Simulation summary

At the DFT-HSE06 level, nitrogen at the oxygen position paired with lithium at the gallium position in β-Ga2O3 in C2/m (charge 0, spin 1/2, on the O site with 3 Ga at a mean 1.91 Å and the Ga site with 6 O at a mean 2.00 Å, about C1 symmetry, nucleus: Li with 5 O at 1.94 to 2.22 Å, part of the defect, 2.98 Å from the atom with the most spin) shows an A(⁷Li) principal value (smallest in magnitude) of -1.20 MHz, an intermediate-magnitude principal value of the ⁷Li hyperfine tensor of -1.26 MHz and a ⁷Li A-tensor eigenvalue with the largest absolute value of 2.06 MHz.